At the hybrid DFT (HSE06) level, vanadium in place of silicon close to where SiO₂ meets the polar surfaces of the 4H polytype of SiC (1.3 Å from the SiO₂/4H-SiC(0001̄) interface (C face, interface 2), on the SiC side, site bonded to 4 C) (remark: one site in one model; this method missed its lab check) shows an a_iso (51V, atom with the most spin, q = -3) of -149.1 MHz.